First-principles data

DFT-r2SCAN predicts that an In atom (bonded to 5 O; 3.60 Å from the defect) at an O vacancy (charge 0; the missing O was bonded to 1 In, 1 Ga and 1 Zn; nearest metals Ga at 1.5 Å, Zn at 1.7 Å, In at 2.3 Å, Zn at 3.0 Å and Zn at 3.2 Å) in amorphous InGaZnO4 of low density (5.24 g/cm³) (remark: not checked against measurements; a learned potential made the glass; the structure isn't a minimum in HSE06; with the core hole its sign may differ) has an initial-state In 1s binding-energy shift (relative to its element's mean in the defect-free film) of -0.06 eV and an initial-state In 1s binding-energy shift (relative to the same atom without the defect) of -0.02 eV.